{"formula": "CeCuLaS4", "sg": "No. 11", "xc": "DFT (r2SCAN)", "unscreened plasma frequency [eV]": 2.65, "v_F,rms [×10⁵ m/s]": 3.91, "ρ_0 × λ [×10⁻¹⁶ Ω m²]": 46.0, "minimum plasma energy ħω_p [eV]": 0.12, "Drude plasma energy (maximum over directions) [eV]": 4.59, "ρλ product along the best axis [×10⁻¹⁶ Ω m²]": 15.5}